compound; symmetry; system; functional; result
Mn6InGaC2; No. 225; uniaxial strain ε = -2% along [001]; DFT-PBEsol; "mean density of states in a window of roughly ±0.2 eV centred on E_F 0.771 states/eV per atom; spin polarisation of the electronic states near the Fermi level -39.32 %; maximum local spin moment 1.279 μB; E_strained − E_unstrained 5.837 meV atom⁻¹; uniaxial normal stress (compression negative) -8.750 GPa"
gallium tantalate; No. 12; -; SevenNet-l3i5+D3(BJ) (machine-learned potential); average volume per atom 13 Å^3/atom